DFT results

According to PBEsol, MnZnSe2 (P-6m2) has a volume of 22.6 Å³/atom.
At the r2SCAN+rVV10 level, alpha-Hg2MoO4 (uniaxially strained by +1.6% along [001]) shows a hole mass (harmonic mean over directions) of 0.566 m_e, an energy relative to the unstrained cell of 0.746 meV/atom and a uniaxial stress, positive in tension of 1.043 GPa.
At the LDA level, Ag3Cu3N2 (P-4m2, tetragonal) (uniaxially strained by -0.75% along [110]) shows an electron effective mass of 0.62 m_e.
At the SevenNet-0 (machine-learned potential) level, SnSi3 (P-4m2, tetragonal) shows a volume of 23.3 Å³/atom.
According to rigid-ion Morse (force field), BaCaZr2O6 (P4/mmm, tetragonal) has a volume of 14.4 Å³/atom.
According to revTPSS, Bi2O3 (P-3m1) has a calculated smallest direct gap of 1.503 eV. As measured, Bi2O3 (β, tetragonal, P-421c) has a band gap of 2.58 eV.
According to LDA, SrCa3Zn2N4 (Amm2, orthorhombic) (+1.5% (001) biaxial strain) has a calculated band gap of 0.80 eV.
According to MACE-MPA-0 (machine-learned potential), Ni2IrCuAl2 (P-4m2, tetragonal) (remark: without LO-TO splitting) has a highest zone-center phonon of 366 cm-1.
At the PET-OMAD-S (machine-learned potential) level, CsSrBr3 (Pnma) (-0.75% uniaxial strain along [010]) shows an energy relative to the unstrained cell of 0.164 meV/atom and a uniaxial stress, positive in tension of -0.178 GPa.
According to PBEsol, InScMn2O6 (P-3m1, trigonal) (-3.6% biaxial (0001) strain at constant perpendicular cell length) has a density of states within about 0.2 eV of the Fermi level of 0.147 states/eV per atom, a spin polarisation near the Fermi level of -34.51 %, a largest spin moment on one atom of 3.192 μB, an energy relative to the unstrained cell of 43.73 meV/atom and a mean in-plane stress, positive in tension of -18.07 GPa.
At the PBEsol level, W3Co3Ge2Si (P-6, hexagonal) shows a density of 12.91 g/cm³, a mean distance to the nearest neighbour of 2.372 Å, a lattice constant a of 6.025 Å, a lattice constant c of 3.688 Å and a mean distance from the W site to its 15 nearest neighbours of 2.816 Å.
At the PBEsol level, Ba2LaNbO6 (C2/m) (-1% biaxial strain in the (001) plane) shows a longest distance from Ba to its first shell of neighbours of 2.789 Å and a strain normal to the (001) plane of 1.038 %.
According to LDA (VWN), B2 PbSe (remark: doubtful: it includes the strain energy of another functional's geometry) has an energy relative to the rocksalt structure of 210.6 meV/atom.
According to PBEsol, WC-type MoP (+2.4% biaxial (0001) strain at constant perpendicular cell length) has a mean distance to the nearest neighbour of 2.473 Å, a shortest distance from P to its first shell of neighbours of 2.473 Å and a longest distance from P to its first shell of neighbours of 2.473 Å.
According to PBE, TiTaNbAl9 (Fmm2, orthorhombic) has a formation energy of -0.39 eV/atom.
According to PBEsol, Al2AsSb (R3m, rhombohedral) (+1.5% (0001) biaxial strain) has a calculated smallest direct gap of 0.415 eV.